Relaxed structures from a DFT study of one Ga atom on free-standing monolayer 1H-WSe2 with two neighbouring empty Se columns

They can include metastable forms and reference structures, such as a clean host or a free molecule. Learned potentials proposed many of the starting structures, and made any amorphous part.

A slab (GaSe50W27, net moment 1 μB), relaxed in r2SCAN+rVV10:
78
Lattice="14.8463 8.5715 0 -14.8463 8.5715 0 0 0 17" pbc="T T F"
Se 4.072 4.24 6.323
Se -5.77 4.292 6.339
Se 7.423 4.299 6.316
Se -4.122 7.127 6.338
Se -0.835 7.112 6.343
Se 2.445 7.11 6.335
Se -7.48 7.158 6.336
Se 5.766 7.153 6.325
Se 9.136 7.182 6.325
Se 12.606 7.305 6.316
Se -9.143 9.998 6.323
Se -5.776 10.012 6.326
Se -2.451 10.039 6.333
Se 0.814 10.028 6.338
Se 4.096 10.032 6.336
Se 7.449 10.022 6.331
Se 10.874 10.018 6.339
Se -4.059 12.922 6.33
Se 5.736 12.884 6.337
Se 0.754 4.12 6.356
Se -2.426 4.154 6.364
Se -10.911 7.181 6.356
Se -12.627 9.845 6.36
Se -0.73 13.024 6.351
Se 2.382 12.988 6.364
W -2.24 2.21 8.012
W 0.577 2.179 8.016
W 4.033 2.336 7.983
W -7.447 5.248 7.996
W -4.107 5.204 8.001
W -0.825 5.176 8.006
W 2.428 5.174 7.99
W 5.75 5.228 7.974
W 9.097 5.267 7.972
W -12.673 7.948 8.025
W -9.162 8.111 7.992
W -5.793 8.097 7.988
W -2.475 8.107 7.995
W 0.808 8.095 7.994
W 4.102 8.1 7.986
W 7.446 8.107 7.979
W 10.838 8.123 7.986
W 14.058 8.314 8.047
W -7.452 10.959 7.974
W -4.11 10.992 7.981
W -0.806 11.028 7.994
W 2.442 11.005 8
W 5.768 10.97 7.993
W 9.126 10.957 7.993
W -2.396 13.933 7.99
W 4.076 13.855 8.007
W 0.842 14.14 8.014
Se -2.43 4.161 9.65
Se 4.09 4.249 9.635
Se 7.425 4.301 9.629
Se 2.452 7.11 9.645
Se 5.772 7.144 9.633
Se -7.476 7.164 9.647
Se 9.125 7.172 9.63
Se -9.127 10.013 9.637
Se -5.781 10.022 9.633
Se -2.463 10.045 9.646
Se 4.101 10.021 9.65
Se 7.448 10.009 9.644
Se 10.855 10.005 9.648
Se -4.077 12.917 9.629
Se -0.749 13.016 9.642
Se 2.387 12.977 9.65
Se 0.769 4.138 9.652
Se -5.775 4.288 9.654
Se -4.128 7.136 9.65
Se -0.835 7.123 9.655
Se -10.885 7.181 9.661
Se 12.517 7.257 9.693
Se -12.534 9.891 9.662
Se 0.81 10.025 9.654
Se 5.745 12.876 9.66
Ga -0.147 0.602 10.684

A slab (GaSe50W27, net moment 1 μB), relaxed in r2SCAN+rVV10:
78
Lattice="14.8463 8.5715 0 -14.8463 8.5715 0 0 0 17" pbc="T T F"
Se 0.758 4.108 6.817
Se -2.455 4.229 6.785
Se 4.069 4.205 6.797
Se -5.77 4.316 6.8
Se -10.814 7.106 6.826
Se -0.824 7.106 6.817
Se 2.447 7.08 6.802
Se 5.768 7.112 6.791
Se -7.439 7.16 6.807
Se -4.108 7.162 6.802
Se 9.105 7.169 6.783
Se 12.54 7.358 6.776
Se -9.137 9.977 6.811
Se -5.747 10.037 6.804
Se 0.833 10.015 6.829
Se 4.126 9.974 6.806
Se 7.43 10.001 6.789
Se -2.423 10.059 6.816
Se 10.764 10.055 6.793
Se -7.402 12.856 6.794
Se 2.511 12.884 6.816
Se 5.782 12.853 6.826
Se -3.994 12.961 6.843
Se -12.643 9.754 6.878
Se -0.663 13.043 6.886
W 5.755 5.195 8.445
W 7.434 8.089 8.449
W 10.746 8.151 8.45
W 0.557 2.218 8.484
W -2.415 2.342 8.473
W -4.107 5.243 8.463
W -0.839 5.159 8.472
W 2.428 5.153 8.463
W -7.413 5.253 8.474
W 9.111 5.277 8.453
W -12.467 7.785 8.537
W -9.108 8.077 8.481
W -5.767 8.118 8.462
W -2.459 8.118 8.467
W 0.825 8.071 8.47
W 4.111 8.052 8.457
W 13.75 8.744 8.457
W -10.82 10.878 8.465
W -7.435 10.95 8.453
W 2.505 10.94 8.489
W 5.784 10.927 8.471
W -4.078 11.008 8.468
W -0.784 11.02 8.493
W 9.067 10.98 8.457
W 4.138 13.793 8.519
W -2.338 13.995 8.504
W 1.064 13.873 8.576
Ga 0.237 15.874 9.907
Se 0.761 4.128 10.138
Se 4.089 4.218 10.108
Se -5.76 4.308 10.128
Se -0.827 7.106 10.121
Se 2.458 7.077 10.123
Se 5.774 7.103 10.105
Se -7.42 7.165 10.133
Se -4.112 7.16 10.124
Se 9.095 7.167 10.118
Se -12.544 9.854 10.104
Se 4.144 9.946 10.135
Se -9.119 10 10.112
Se -5.759 10.039 10.115
Se -2.446 10.041 10.134
Se 0.833 9.986 10.135
Se 7.44 9.986 10.126
Se 10.747 10.051 10.126
Se -7.407 12.86 10.103
Se -4.04 12.949 10.109
Se -2.462 4.228 10.154
Se -10.743 7.122 10.191
Se 12.422 7.366 10.216
Se 2.552 12.806 10.224
Se 5.817 12.832 10.152
Se -0.731 12.951 10.179

A slab (GaSe50W27, net moment 1 μB), relaxed in r2SCAN+rVV10:
78
Lattice="14.8463 8.5715 0 -14.8463 8.5715 0 0 0 17" pbc="T T F"
Se -2.448 4.515 6.693
Se 0.718 4.138 6.841
Se -5.698 4.285 6.841
Se -10.688 7.05 6.765
Se -7.397 7.14 6.839
Se 2.462 7.07 6.842
Se 5.752 7.08 6.846
Se 8.998 7.064 6.761
Se -4.11 7.249 6.829
Se -0.785 7.224 6.833
Se 12.423 7.222 6.814
Se -9.172 9.945 6.849
Se -5.778 10.046 6.839
Se 0.884 10.034 6.838
Se 4.182 9.955 6.836
Se 7.537 9.969 6.848
Se -2.415 10.091 6.843
Se -7.464 12.807 6.841
Se 5.865 12.799 6.836
Se 2.573 12.861 6.795
Se -0.64 12.996 6.849
Se 4.035 4.152 6.855
Se -12.717 9.751 6.914
Se 10.997 9.994 6.89
Se -4.052 12.916 6.86
W 0.368 2.304 8.5
W -2.393 2.895 8.5
W 2.398 5.133 8.5
W -7.358 5.221 8.5
W 5.715 5.16 8.5
W 9.048 5.228 8.5
W -4.096 5.348 8.5
W -0.82 5.304 8.5
W -12.283 7.724 8.5
W 10.559 7.905 8.5
W -9.089 8.037 8.5
W 4.118 8.043 8.5
W 7.443 8.039 8.5
W -5.765 8.147 8.5
W 0.863 8.123 8.5
W -2.441 8.172 8.5
W 12.881 9.081 8.5
W -10.885 10.802 8.5
W -7.48 10.914 8.5
W 5.854 10.894 8.5
W 9.201 10.948 8.5
W -4.098 11.002 8.5
W -0.732 11.033 8.5
W 2.553 10.952 8.5
W 4.211 13.758 8.5
W -2.331 13.867 8.5
W 1.119 13.91 8.5
Ga 0.051 16.191 8.5
Se 4.035 4.152 10.145
Se -12.717 9.75 10.086
Se 10.997 9.994 10.11
Se -4.052 12.916 10.14
Se 0.718 4.138 10.159
Se -5.698 4.285 10.159
Se -10.688 7.05 10.235
Se -7.397 7.14 10.161
Se 2.462 7.07 10.158
Se 5.752 7.08 10.154
Se 8.997 7.064 10.239
Se -4.11 7.249 10.171
Se -0.785 7.224 10.167
Se 12.423 7.222 10.186
Se -9.172 9.945 10.151
Se -5.778 10.046 10.161
Se 0.884 10.034 10.161
Se 4.182 9.955 10.164
Se 7.536 9.969 10.152
Se -2.415 10.091 10.157
Se -7.464 12.807 10.159
Se 5.865 12.799 10.163
Se 2.573 12.861 10.204
Se -0.64 12.996 10.151
Se -2.448 4.515 10.307

A slab (GaSe50W27, net moment 1 μB), relaxed in r2SCAN+rVV10:
78
Lattice="14.8463 8.5715 0 -14.8463 8.5715 0 0 0 17" pbc="T T F"
Se -2.201 15.837 6.308
Se 2.169 1.254 6.381
Se 0.759 4.131 6.386
Se -2.427 4.184 6.379
Se 4.073 4.206 6.382
Se -5.765 4.271 6.368
Se -7.48 7.146 6.372
Se -4.13 7.128 6.367
Se -0.83 7.121 6.363
Se 2.463 7.092 6.37
Se 5.789 7.126 6.374
Se -10.902 7.165 6.386
Se 9.177 7.171 6.379
Se -9.169 9.987 6.384
Se -5.789 10.008 6.372
Se -2.46 10.024 6.361
Se 0.828 10.001 6.359
Se 4.118 10.004 6.365
Se 7.469 9.995 6.368
Se 10.902 10.003 6.371
Se -7.419 12.856 6.371
Se -4.061 12.904 6.369
Se 5.744 12.863 6.369
Se -0.744 12.969 6.355
Se 2.393 12.952 6.37
W 0.498 2.226 8.045
W -2.195 2.284 8.023
W 3.978 2.298 8.038
W -7.44 5.232 8.027
W -4.11 5.208 8.025
W -0.823 5.201 8.032
W 2.434 5.167 8.031
W 5.755 5.206 8.029
W -12.689 7.945 8.039
W -9.165 8.088 8.032
W -5.796 8.088 8.025
W -2.474 8.098 8.023
W 0.818 8.08 8.023
W 4.119 8.081 8.024
W 7.474 8.089 8.024
W 10.907 8.117 8.019
W -7.462 10.946 8.027
W 5.784 10.948 8.024
W 9.147 10.937 8.022
W -4.108 10.979 8.021
W -0.798 10.996 8.017
W 2.454 10.98 8.019
W -5.732 13.824 8.023
W 4.065 13.833 8.026
W -2.375 13.913 8.011
W 0.798 14.073 8.012
W -0.556 16.56 7.98
Se -2.433 4.195 9.677
Se 0.762 4.163 9.69
Se 4.079 4.217 9.682
Se -5.767 4.269 9.681
Se -7.475 7.144 9.684
Se -4.129 7.131 9.682
Se -0.831 7.131 9.688
Se 2.463 7.102 9.682
Se 5.79 7.13 9.678
Se -10.894 7.154 9.684
Se 9.183 7.17 9.667
Se -12.656 9.83 9.711
Se -9.159 9.989 9.681
Se -5.783 10.009 9.677
Se -2.456 10.029 9.678
Se 0.826 10.006 9.679
Se 4.115 10.007 9.679
Se 7.469 9.995 9.679
Se 10.903 9.998 9.67
Se -7.413 12.859 9.681
Se -4.053 12.909 9.668
Se 2.384 12.95 9.667
Se 5.743 12.86 9.682
Se -0.745 12.972 9.67
Se -2.165 15.843 9.704
Ga -0.735 1.58 10.692
